First-principles data

| formula | case | functional | remark | result |
|---|---|---|---|---|
| the reaction Hhfac* → hfac* + H* on Al/Cu-terminated θ-CuAl2(101) | Hhfac: hexafluoroacetylacetone (enol), hfac: hexafluoroacetylacetonate | harmonic transition-state theory on r2SCAN+rVV10//rev-vdW-DF2 | the same calculation in rev-vdW-DF2 missed its lab check on barriers; the surface itself rearranges | log10 of the forward rate constant in s⁻¹ (200 °C) 3.2; log10 of the forward rate constant in s⁻¹ (300 °C) 4.8; log10 of the forward rate constant in s⁻¹ (400 °C) 6.0; log10 of the backward rate constant in s⁻¹ (300 °C, per site at unit coverages) -0.7; log10 of the reaction probability per collision from the gas (300 °C) 0.0 |
| gaseous MoOS2 | name: oxodisulfidomolybdenum | binary-encounter-Bethe (BEB) theory on G0W0 levels//ωB97X-D3(BJ) | not checked against measurements | peak total electron-impact ionization cross section 14.4 Å²; electron energy at the peak of the ionization cross section 66 eV |
| a Si vacancy near the interface of Al2O3 on 4H-SiC(0001) | 3.3 Å into the 4H-SiC from interface 1, the Si face, (0001), of 4H-SiC against Al2O3, at a site bonded to 4 C | HSE06 | one site in one model; the defect moves or rebonds away from this site | net spin moment (charge state +1) 1 μB; shortest distance across the vacancy, C-C (charge state +1) 1.56 Å; largest Hirshfeld spin of one atom, on C (charge state +1) 0.48 μB |
| C at the (310)[001] Σ5 STGB of bcc W | boundary loaded with 1.26 solute atoms per nm² | PBEsol | the same calculation in r2SCAN missed its lab check | segregation energy from its most stable site in bulk W (negative if bound) (most stable site) -2.89 eV |